Relaxed structures from a DFT study of an O vacancy near the interface of HfO2/SiO2 on Si(110)

They can include metastable forms and reference structures, such as a clean host or a free molecule. Learned potentials proposed many of the starting structures, and made any amorphous part.

A periodic cell (H8Hf68O259Si244, charge +1, net moment 1 μB), relaxed in HSE06:
579
Lattice="10.8885 11.549 0 -10.8885 11.549 0 -0.6497 0.8591 35.8661" pbc="T T T"
Si 2.404 5.856 0.17
Si 2.407 17.398 0.184
Si -2.871 6.007 0.287
Si 1.173 7.905 0.331
Si -4.175 7.982 0.285
Si 6.724 7.978 0.268
Si -8.332 9.856 0.265
Si 2.529 9.861 0.264
Si 7.919 10.039 0.33
Si -2.863 17.548 0.298
Si 1.186 19.453 0.327
Si -2.977 10.039 0.361
Si -4.116 15.508 0.358
Si 6.776 15.51 0.356
Si 1.119 3.942 0.537
Si -4.377 11.931 0.536
Si 6.515 11.93 0.52
Si -2.769 13.598 0.527
Si 8.125 13.596 0.505
Si -8.295 13.684 0.482
Si 2.591 13.686 0.489
Si -9.645 11.771 0.56
Si 1.229 11.78 0.565
Si 1.116 15.492 0.561
Si 3.939 5.969 2.075
Si 3.94 17.514 2.09
Si -5.575 7.913 2.206
Si 5.316 7.914 2.186
Si -6.989 9.804 2.238
Si 3.897 9.804 2.223
Si -1.549 5.985 2.276
Si -0.165 7.921 2.293
Si -1.554 9.858 2.288
Si -5.525 15.622 2.278
Si 5.367 15.619 2.28
Si -1.543 17.535 2.287
Si -0.156 19.47 2.289
Si -1.547 21.408 2.263
Si -0.112 0.176 2.449
Si -1.44 2.103 2.414
Si -0.189 4.064 2.435
Si -5.695 11.759 2.413
Si 5.194 11.759 2.397
Si -6.944 13.731 2.383
Si -1.447 13.657 2.435
Si 3.945 13.731 2.388
Si -0.123 11.729 2.458
Si -0.187 15.613 2.464
Si 2.604 5.998 4.105
Si 2.606 17.545 4.121
Si -2.873 6.006 4.213
Si -4.261 7.903 4.183
Si 1.201 7.901 4.21
Si 6.628 7.905 4.164
Si -8.309 9.805 4.208
Si -2.883 9.818 4.23
Si 2.578 9.805 4.2
Si 8.006 9.817 4.204
Si 6.652 11.742 4.236
Si -4.218 15.633 4.232
Si 6.672 15.629 4.233
Si -2.872 17.557 4.218
Si 1.203 19.449 4.212
Si 1.219 4.1 4.284
Si -9.629 11.744 4.302
Si -4.235 11.744 4.255
Si 1.257 11.745 4.308
Si -8.335 13.717 4.265
Si -2.896 13.68 4.273
Si 2.554 13.717 4.277
Si 7.995 13.676 4.255
Si 1.221 15.649 4.317
Si -1.516 6.003 6.136
Si 3.929 5.995 6.084
Si -5.596 7.907 6.12
Si 5.291 7.907 6.098
Si -6.939 9.828 6.136
Si 3.945 9.829 6.13
Si 5.289 11.762 6.138
Si -6.937 13.697 6.148
Si -5.59 15.627 6.138
Si 5.299 15.625 6.141
Si 3.931 17.542 6.102
Si -1.514 17.552 6.144
Si -1.514 21.371 6.135
Si -0.154 0.204 6.156
Si -1.508 2.141 6.172
Si -0.155 4.081 6.185
Si -0.134 7.907 6.152
Si -1.512 9.825 6.158
Si -5.593 11.761 6.159
Si -0.151 11.758 6.172
Si -1.505 13.694 6.187
Si 3.946 13.7 6.164
Si -0.151 15.633 6.228
Si -0.132 19.456 6.153
Si -2.889 6.01 8.04
Si 6.622 7.908 8.03
Si 7.987 9.824 8.05
Si -9.644 11.757 8.023
Si 1.241 11.766 8.047
Si 6.645 11.769 8.047
Si -2.885 17.553 8.046
Si 1.231 4.068 8.084
Si 2.593 5.986 8.05
Si -4.263 7.914 8.054
Si 1.244 7.926 8.062
Si -8.283 9.839 8.076
Si -2.891 9.829 8.082
Si 2.595 9.844 8.072
Si -4.232 11.771 8.075
Si -8.297 13.694 8.058
Si -2.867 13.699 8.117
Si 2.588 13.705 8.085
Si 8.012 13.694 8.101
Si -4.232 15.619 8.065
Si 1.225 15.624 8.149
Si 6.655 15.62 8.066
Si 2.601 17.534 8.075
Si 1.249 19.47 8.064
Si -1.46 6.037 9.893
Si -0.168 11.753 9.897
Si 5.272 11.774 9.948
Si -1.463 17.572 9.912
Si -0.18 23.291 9.855
Si -1.465 2.143 10.007
Si -0.159 4.102 9.975
Si 3.931 5.954 10.015
Si -5.605 7.909 9.997
Si 5.257 7.911 9.953
Si -0.115 7.953 9.974
Si -6.947 9.846 10.042
Si -1.52 9.845 10
Si 3.921 9.851 10.039
Si -5.586 11.771 9.992
Si -6.965 13.698 9.997
Si -1.463 13.698 10.029
Si 3.912 13.714 10.031
Si -5.563 15.598 10.005
Si 5.337 15.604 10.018
Si 3.945 17.508 10.039
Si -0.118 19.488 9.969
Si -1.524 21.38 9.958
Si -0.144 15.65 10.08
Si -9.746 11.744 11.732
Si -2.733 6.039 11.82
Si -4.156 7.903 11.847
Si 6.696 7.905 11.793
Si 1.137 11.753 11.795
Si 6.682 11.797 11.801
Si -8.52 13.737 11.782
Si -4.025 15.593 11.817
Si 6.903 15.617 11.81
Si -2.802 17.576 11.796
Si 1.275 7.913 11.881
Si 8.032 9.849 11.908
Si -4.198 11.799 11.886
Si 2.387 13.742 11.866
Si 1.271 19.448 11.876
Si 1.044 4.088 11.983
Si 2.552 5.969 11.956
Si -2.833 9.849 11.976
Si -8.331 9.869 11.98
Si 2.563 9.883 12.005
Si -2.755 13.636 11.997
Si 8.117 13.627 11.972
Si 2.581 17.528 11.993
Si 1.069 15.658 12.123
Si -7.089 13.934 13.543
Si -5.532 15.677 13.524
Si 5.41 15.703 13.522
Si 5.21 12.042 13.575
Si -5.746 12.05 13.612
Si 3.877 13.938 13.592
Si 5.387 8.035 13.71
Si -0.118 23.268 13.674
Si -1.481 5.984 13.807
Si 4.059 6.035 13.785
Si 0 7.818 13.819
Si -5.466 8.056 13.771
Si -6.772 9.971 13.785
Si 4.157 9.989 13.793
Si -0.121 11.701 13.754
Si -1.592 17.569 13.785
Si 4.105 17.603 13.813
Si -0.077 19.365 13.762
Si -1.403 21.262 13.798
Si -0.382 3.93 13.912
Si -1.39 9.676 13.891
Si -1.653 1.891 14.095
Si -1.612 13.502 14.119
Si -0.402 15.586 14.124
O 1.248 11.761 14.727
O -9.65 11.86 14.659
H -2.526 6.162 14.842
H 5.995 12.336 14.776
H -5.096 12.424 14.872
H -2.567 17.768 14.893
O 6.366 8.326 15.005
O -4.547 8.366 15.11
O -7.661 14.358 15.067
O 3.343 14.359 15.131
O 0.959 7.905 15.189
O -5.311 15.515 15.199
O 5.675 15.551 15.192
O 0.803 19.419 15.186
O -2.137 20.919 15.245
O 3.463 5.5 15.263
O -2.117 9.282 15.335
O 3.533 17.052 15.292
O -7.082 9.788 15.407
O 4.003 9.867 15.444
O 8.308 13.057 15.443
O -2.591 13.194 15.438
O 0.268 15.846 15.643
Si -6.849 15.594 15.802
Si 4.152 15.618 15.832
Si 7.29 9.27 15.926
O -3.95 10.94 15.901
Si -3.607 9.357 15.974
O 6.86 10.834 16.087
Si -9.679 11.591 16.235
Si 1.281 11.522 16.31
O 0.371 21.768 16.404
Si 1.061 8.625 16.622
O 0.477 10.142 16.575
Si 7.647 12.149 16.641
Si -3.234 12.227 16.589
Si 0.863 20.235 16.562
O 0.449 1.246 16.944
Si -7.513 9.961 16.927
O -1.896 5.377 17.035
Si 3.555 10.009 16.967
O -8.266 11.401 16.987
O 2.727 11.403 17.009
O 0.546 12.744 17.002
O 2.574 8.729 17.198
Si -0.128 16.102 17.172
O 2.344 20.285 17.213
O -1.505 16.952 17.341
O 7.242 8.59 17.38
O -6.953 15.464 17.391
O 4.111 15.513 17.425
O -3.737 8.939 17.515
O -4.371 12.939 17.525
O -2.086 11.697 17.61
O 6.585 12.966 17.592
O 0.179 7.879 17.722
O 8.775 11.606 17.677
O -0.115 19.626 17.67
O -0.442 14.761 18.012
O 1.044 16.861 17.993
O -0.956 2.896 18.118
Si -1.049 4.468 18.118
O -6.442 9.954 18.136
O 0.424 5.095 18.199
Si -2.63 6.192 18.244
O 4.625 10.072 18.198
Si 0.288 1.88 18.389
O -4.165 6.4 18.398
Si 0.542 13.555 18.369
O -3.869 17.476 18.614
Si -2.28 17.312 18.686
O -1.972 7.554 18.916
O -9.204 13.966 19.019
O 1.989 13.97 18.981
Si -4.405 13.353 19.096
Si -0.397 8.018 19.206
Si 6.535 13.333 19.175
O -1.913 18.87 19.175
Hf -4.039 19.518 19.175
Si -0.419 19.549 19.226
Hf -4.11 8.345 19.343
O -3.71 14.778 19.256
Hf -7.344 15.286 19.296
Hf 3.709 15.337 19.325
O -2.017 5.085 19.357
Hf -1.633 11.184 19.439
O 7.331 14.701 19.417
Hf 9.022 11.046 19.53
O -0.151 0.883 19.628
O -0.016 12.634 19.615
Si 1.246 17.116 19.599
Si 0.924 5.45 19.711
O 2.507 5.406 19.737
O -6.229 7.934 19.746
O 4.81 8.049 19.73
Si -6.621 9.546 19.712
O -5.932 13.56 19.738
Si 4.325 9.648 19.762
O 5.028 13.645 19.78
O 2.833 17.117 19.838
O -0.368 9.49 19.872
O 7.662 9.594 20.02
O -3.542 12.257 19.981
O 0.621 18.581 19.972
O -0.543 20.951 20.023
O 0.387 6.929 20.109
O -2.887 9.737 20.131
O 7.259 12.166 20.09
O -1.984 16.528 20.068
O 2.805 9.942 20.151
O -8.02 9.998 20.31
O -6.003 16.468 20.371
O -5.272 10.01 20.498
O 0.499 16.007 20.491
O 5.122 16.386 20.531
O 0.211 4.277 20.598
Hf -4.015 16.149 20.629
Hf -3.77 4.613 20.702
O -4.035 6.823 20.959
O 5.249 10.241 20.96
Hf 1.653 13.086 21.045
O -4.225 18.303 21.01
Hf -9.403 13.018 21.052
O -7.971 14.46 21.068
O 3 14.603 21.121
Hf 4.504 6.736 21.445
O -1.639 11.431 21.477
Hf 4.552 18.242 21.45
O 9.064 11.2 21.574
Hf -3.734 11.012 21.724
O 3.214 12.151 21.847
Hf 6.967 10.868 21.904
Hf -6.385 13.612 21.926
Hf -0.865 16.417 21.925
O 3.08 8.026 22.007
O 0.804 11.272 21.968
O -7.886 12.101 21.984
Hf 4.593 13.789 21.97
O -4.651 14.665 21.975
Hf 2.526 10.095 22.145
O -10.23 11.24 22.074
O 6.48 14.729 22.111
O -1.392 18.808 22.098
O 3.148 19.56 22.121
O -2.403 5.123 22.173
O -1.2 7.682 22.169
Hf -0.766 9.618 22.271
Hf -8.464 10.026 22.267
Hf -0.943 20.863 22.253
Hf -0.555 4.232 22.392
O -5.386 11.927 22.526
O -2.983 16.55 22.471
O 0.728 2.371 22.671
O 3.384 5.615 22.747
Hf -2.96 7.186 22.742
O -3.043 20.697 22.733
O -2.956 9.385 22.795
O 5.615 12.224 22.759
O 0.986 13.778 22.769
O -1.456 14.63 22.799
O 3.457 17.15 22.811
Hf -3.231 18.605 22.853
O 0.909 20.271 22.919
O 1.024 8.912 23.032
O 0.573 17.109 22.988
O 0.583 5.539 23.105
O -5.165 7.383 23.09
O 5.579 7.387 23.128
Hf -0.807 12.607 23.157
O -1.643 2.707 23.267
Hf 10.059 12.273 23.303
O -2.883 12.556 23.301
Hf 1.793 7.062 23.449
Hf 1.817 18.51 23.481
O 7.974 12.1 23.643
Hf -3.416 14.562 23.629
O -7.205 14.448 23.677
O -7.158 9.997 23.829
O 3.693 10.01 23.835
O 3.792 14.48 23.755
O -1.005 10.735 23.927
Hf 7.333 14.151 23.893
O -1.035 21.925 23.945
O -4.955 16.196 24.42
O 6.157 10.122 24.527
Hf -5.944 11.658 24.537
O 5.988 16.064 24.471
Hf -6.918 16.386 24.483
Hf -5.992 8.451 24.594
O -4.655 10.099 24.587
Hf 4.739 11.676 24.592
Hf 4.033 16.415 24.566
O -2.52 6.509 24.663
Hf 4.847 8.487 24.667
O -4.856 13.382 24.719
Hf 1.808 13.953 24.708
O -2.539 18.048 24.723
O 3.306 7.076 24.818
Hf -8.947 13.81 24.754
O -10.55 12.587 24.921
O 3.37 18.635 24.873
O 0.029 12.969 24.987
O 6.071 13.17 25.133
O 2.938 12.398 25.197
O 2.079 4.235 25.267
Hf -2.663 10.379 25.262
Hf 8.143 10.478 25.335
O -7.737 12.309 25.266
O 2.089 15.904 25.254
O 0.723 6.779 25.374
O 0.712 18.384 25.363
O -2.988 15.001 25.581
O -3.013 3.384 25.721
O -1.294 9.021 25.719
O -1.557 20.538 25.937
Hf -3.74 5.36 25.993
O -5.02 6.993 25.958
Hf -3.779 16.909 26.024
O -5.023 18.591 25.978
Hf -1.089 7.193 26.066
Hf -1.132 18.737 26.108
O -2.126 11.987 26.24
O 9.006 11.992 26.21
O 3.909 5.36 26.631
O 4.454 9.108 26.598
O -6.315 9.19 26.574
O 4.822 11.581 26.623
O -5.606 11.76 26.6
Hf -4.433 13.789 26.683
O 3.882 16.939 26.691
Hf 1.777 5.635 26.804
Hf 1.733 17.255 26.833
Hf -0.242 12.115 26.93
O -9.279 13.569 26.857
O 1.527 13.653 26.866
Hf 6.45 13.911 26.941
O -3.487 9.772 27.002
Hf -10.966 12.039 26.997
O 7.207 10.138 27.068
O -6.476 14.04 27.194
O -2.31 6.045 27.293
O 1.617 10.843 27.313
O 4.422 14.047 27.346
O -2.365 17.629 27.346
O -9.164 10.786 27.354
Hf -7.622 12.296 27.412
Hf 3.089 12.342 27.432
O -4.647 15.71 27.4
Hf -6.411 7.327 27.451
Hf 4.455 7.266 27.469
O 6.219 15.835 27.497
O 0.096 16.254 27.55
O 0.153 4.68 27.567
O 2.424 7.485 27.636
O 2.461 19.099 27.626
Hf -5.096 10.185 27.897
O -0.205 7.452 27.95
Hf 5.55 10.229 27.957
O -0.135 18.943 27.961
Hf 1.069 9.024 28.243
Hf 1.104 20.557 28.294
O -0.453 1.764 28.39
O 2.477 4.478 28.446
O -0.593 10.455 28.377
O -0.567 13.34 28.351
Hf -6.465 15.662 28.417
O -0.533 22.011 28.436
O 6.778 12.82 28.51
O -4.066 13.094 28.474
Hf 4.33 15.751 28.46
O 2.388 16.085 28.48
Hf 1.031 3.011 28.699
Hf 0.947 14.583 28.67
O -5.497 8.486 28.913
O 5.33 8.456 28.913
Hf -1.13 5.654 28.98
O -6.585 11.39 28.989
Hf -1.171 17.191 29.005
O -5.94 17.54 29.02
O 4.136 11.414 29.062
O 4.845 17.622 29.058
O -8.281 13.311 29.244
O 2.5 13.374 29.29
O -2.92 11.201 29.643
O -2.63 4.568 29.697
O -2.675 16.125 29.742
Si -1.413 10.619 29.776
O 8.063 11.165 29.882
Si -3.602 12.649 29.941
Si -1.315 22.163 29.868
O 1.697 8.957 30.047
Si 7.263 12.557 30.034
O 0.19 4.324 30.113
O 0.131 15.85 30.129
O 1.738 20.5 30.09
O -1.6 9.146 30.316
O -6.236 14.796 30.323
O 4.636 14.837 30.335
O -1.44 20.665 30.365
O -1.181 6.711 30.641
Hf -5.529 7.23 30.646
Hf 5.387 7.19 30.616
Hf -6.798 12.634 30.578
Hf 4.017 12.698 30.605
O -2.563 13.681 30.591
O 8.253 13.692 30.57
O -1.191 18.232 30.673
O -0.535 11.523 30.778
O -0.38 23.051 30.832
O -4.877 12.426 30.891
O 5.944 12.394 30.93
Si -2.741 3.689 31.039
O -3.662 7.587 31.017
O -3.645 19.203 30.962
Si -2.738 15.221 31.072
Si -2.097 7.905 31.201
Si -2.076 19.456 31.212
O 3.966 8.328 31.298
O -6.902 8.4 31.372
Si 2.379 8.454 31.452
Si 2.394 20.018 31.507
O 0.455 2.307 31.611
O 0.404 13.83 31.65
Si 0.046 3.881 31.687
Si 0.024 15.41 31.71
Si -5.705 15.55 31.719
Si 5.178 15.589 31.727
O -6.001 17.11 31.691
O 4.856 17.144 31.712
O 1.758 7.021 31.877
O -4.117 15.351 31.883
O 6.775 15.421 31.852
O 1.804 18.566 31.907
O -1.515 4.013 32.067
O -7.579 11.725 32.119
O 3.228 11.799 32.138
Si -11.069 12.438 32.12
Si -0.274 12.41 32.093
O -1.528 15.571 32.111
O 2.039 9.473 32.64
O 1.078 16.193 32.643
O 1.074 4.655 32.651
O -1.887 8.341 32.741
O 1.99 21.035 32.681
O -6.485 14.647 32.832
O 4.415 14.663 32.833
O -1.92 19.865 32.766
O -1.641 12.628 32.921
O 9.315 12.645 32.909
O 0.782 11.676 33.042
Si 2.235 10.995 33.127
O -9.995 11.783 33.107
Si 1.263 6.195 33.166
Si -8.591 10.998 33.151
Si 1.277 17.726 33.175
O -0.19 18.163 33.648
O -0.205 6.615 33.654
Si -1.315 7.687 34.082
Si -1.307 19.221 34.094
O 2.253 6.422 34.447
Si -1.911 12.689 34.51
Si 8.986 12.693 34.491
Si -6.528 14.611 34.464
Si 4.357 14.614 34.465
O 2.258 17.939 34.466
O -8.127 10.918 34.709
O 2.69 10.936 34.688
O -2.486 6.911 34.874
H 5.175 8.804 34.941
O -2.687 11.325 34.93
O 8.192 11.332 34.885
O -2.717 14.031 34.94
O 8.172 14.036 34.911
O -8.068 14.624 34.944
O 2.818 14.623 34.948
O -2.458 18.432 34.901
H -5.729 8.819 34.961
O -0.621 8.826 34.994
O -5.843 13.245 35.016
O 5.044 13.245 35.004
O -5.758 15.958 34.954
O 5.125 15.961 34.959
O -0.612 20.37 34.993
O -0.485 1.24 35.217
O -0.471 12.799 35.194
H -0.464 4.621 35.257
H -0.475 16.18 35.286
